We ran r2SCAN on an O atom (bonded to 2 In and 1 Ga; 2.72 Å from the defect) at interstitial H (charge -1; as a hydroxyl; nearest metals Ga at 2.5 Å, Ga at 2.5 Å, Ga at 2.8 Å, Ga at 2.9 Å and In at 3.0 Å) in am-InGaZnO4 (remark: such values missed their lab check; a learned potential made the glass; metals trap two of the electrons, and in HSE06 such forms are almost never as stable as charge +1; includes a lasting rearrangement of the glass) and found that its quadrupole coupling C_Q of ¹⁷O is 5.75 MHz and its field-gradient asymmetry η is 0.13.